Calculated properties

r2SCAN + SOC run on barium cadmium arsenide (Ba2Cd2As3) (C2/m), electrons as charge carriers (remark: The undoped crystal's own electrons and holes change the coefficient by 10 μV/K or more up to 10¹⁹ per cm³ at 600 K and up to 10¹⁹ at 900 K, and the second set's often at heavier doping and lower temperature too. Those values hang on the gap, and on giving electrons and holes the same relaxation time. r2SCAN usually makes a gap too narrow. HSE06 gives these bands a gap of 0.65 eV) finished: S (600 K, doping 1e+18 cm⁻³) = -147 μV/K, S (600 K, doping 1e+19 cm⁻³) = -291 μV/K, S (600 K, doping 1e+20 cm⁻³) = -136 μV/K, S (600 K, doping 1e+21 cm⁻³) = -18 μV/K
r2SCAN + SOC run on Mo3Se4S2 (P3m1), hole transport (remark: The undoped crystal's own electrons and holes change the coefficient by 10 μV/K or more up to 10¹⁸ per cm³ at 600 K and up to 10¹⁹ at 900 K, and the second set's often at heavier doping and lower temperature too. Those values, of which some even have their sign reversed, hang on the gap, and on giving electrons and holes the same relaxation time. r2SCAN usually makes a gap too narrow. HSE06 gives these bands a gap of 0.83 eV) finished: S (600 K, doping 1e+18 cm⁻³) = 268 μV/K, S (600 K, doping 1e+19 cm⁻³) = 424 μV/K, S (600 K, doping 1e+20 cm⁻³) = 244 μV/K, S (600 K, doping 1e+21 cm⁻³) = 98 μV/K
HSE06 + SOC run on HgZn3S4 (Pmn21), electrons finished: S (600 K, doping 1e+18 cm⁻³) = -372 μV/K, S (600 K, doping 1e+19 cm⁻³) = -186 μV/K, S (600 K, doping 1e+20 cm⁻³) = -59 μV/K
r2SCAN + SOC run on B2 ScRh (Pm-3m), hole transport (remark: The undoped crystal's own electrons and holes change the coefficient by 10 μV/K or more up to 10²¹ per cm³ at 300 K, up to 10²¹ at 600 K and up to 10²¹ at 900 K, and the second set's often at heavier doping and lower temperature too. Those values, of which some even have their sign reversed, hang on the overlap, and on giving electrons and holes the same relaxation time) finished: S (600 K, doping 1e+18 cm⁻³) = -5 μV/K, S (600 K, doping 1e+19 cm⁻³) = -5 μV/K, S (600 K, doping 1e+20 cm⁻³) = -5 μV/K, S (600 K, doping 1e+21 cm⁻³) = 0 μV/K
HSE06 + SOC run on Cd5(BO3)3F (Cm), hole transport (remark: The holes are so heavy that they may hop rather than move in bands, which the calculation assumes) finished: S (600 K, doping 1e+18 cm⁻³) = 817 μV/K, S (600 K, doping 1e+19 cm⁻³) = 618 μV/K, S (600 K, doping 1e+20 cm⁻³) = 420 μV/K, S (600 K, doping 1e+21 cm⁻³) = 221 μV/K
r2SCAN + SOC run on alpha-lithium aluminum hydride (P21/c), hole transport finished: S (600 K, doping 1e+18 cm⁻³) = 660 μV/K, S (600 K, doping 1e+19 cm⁻³) = 462 μV/K, S (600 K, doping 1e+20 cm⁻³) = 267 μV/K, S (600 K, doping 1e+21 cm⁻³) = 94 μV/K
r2SCAN + SOC run on barium titanium sulfide (Ba2TiS4) (Pnma), electrons as charge carriers finished: S (600 K, doping 1e+18 cm⁻³) = -652 μV/K, S (600 K, doping 1e+19 cm⁻³) = -455 μV/K, S (600 K, doping 1e+20 cm⁻³) = -266 μV/K, S (600 K, doping 1e+21 cm⁻³) = -114 μV/K
HSE06 + SOC run on KMgP3O9 (P-6c2), electrons as charge carriers finished: S (600 K, doping 1e+18 cm⁻³) = -498 μV/K, S (600 K, doping 1e+19 cm⁻³) = -302 μV/K, S (600 K, doping 1e+20 cm⁻³) = -128 μV/K
HSE06 + SOC run on matlockite-type strontium fluorochloride, electrons as charge carriers finished: S (600 K, doping 1e+18 cm⁻³) = -511 μV/K, S (600 K, doping 1e+19 cm⁻³) = -315 μV/K, S (600 K, doping 1e+20 cm⁻³) = -139 μV/K
HSE06 + SOC run on SrGa2O(BO3)2 (R32), electrons finished: S (600 K, doping 1e+18 cm⁻³) = -506 μV/K, S (600 K, doping 1e+19 cm⁻³) = -310 μV/K, S (600 K, doping 1e+20 cm⁻³) = -133 μV/K
HSE06 + SOC run on KClO4 (Pnma), electrons finished: S (600 K, doping 1e+18 cm⁻³) = -510 μV/K, S (600 K, doping 1e+19 cm⁻³) = -314 μV/K, S (600 K, doping 1e+20 cm⁻³) = -136 μV/K
HSE06 + SOC run on barium lanthanum titanium oxide (BaLa2Ti3O10) (Cmcm), hole transport finished: S (600 K, doping 1e+18 cm⁻³) = 781 μV/K, S (600 K, doping 1e+19 cm⁻³) = 583 μV/K, S (600 K, doping 1e+20 cm⁻³) = 385 μV/K, S (600 K, doping 1e+21 cm⁻³) = 195 μV/K